First-principles data

When ScAsP4 (P21/m) is calculated with an independent-particle absorption spectrum (r2SCAN, shifted to G0W0's gap), the abs. coeff. (1064 nm) is 2.09 per μm, the birefringence (λ = 1064 nm) is 0.362, the index of refraction at 1064 nm is 4.14 and the theoretical optical absorption edge minus bandgap is 0.33 eV. When NbTeI (R3m) (gap: G0W0, wavelength: 1064, thickness: 500) is calculated with an independent-particle absorption spectrum (r2SCAN+rVV10, shifted to G0W0's gap) (remark: on G0W0's gap), the abs. coeff. (1064 nm) is 0.14 per μm, the theoretical maximum solar cell efficiency for a film 500 nm thick is 22.8 %, the index of refraction at 1064 nm is 3.50 and the birefringence (λ = 1064 nm) is 0.290. When ScP5 (P21/m) is calculated with an independent-particle absorption spectrum (r2SCAN, shifted to G0W0's gap), the abs. coeff. (1064 nm) is 0.92 per μm, the birefringence (λ = 1064 nm) is 0.345, the index of refraction at 1064 nm is 3.96 and the theoretical optical absorption edge minus bandgap is 0.46 eV. We ran an independent-particle absorption spectrum (r2SCAN, shifted to G0W0's gap) on Sn2TeSe (R3m) and found that its abs. coeff. (1064 nm) is 25.46 per μm, its birefringence (λ = 1064 nm) is 0.687, its index of refraction at 1064 nm is 6.69 and its theoretical optical absorption edge minus bandgap is 0.02 eV.